PBEsol predicts that MgBeGe$_{2}$AsP$_{3}$ (space group No. 1) has a density of 3.574 g/cm³, a mean distance to the nearest neighbour of 2.276 Å, a lattice constant a of 5.438 Å, a lattice constant b of 5.475 Å, a lattice constant c of 6.610 Å and a mean distance from P to its 4 nearest neighbours of 2.340 Å.

r2SCAN gives Hf$_{4}$O (space group No. 221) a density of 13.36 g/cm³, a mean distance to the nearest neighbour of 2.433 Å, a lattice constant a of 4.494 Å and a mean distance from the Hf site to its first shell of neighbours of 2.867 Å.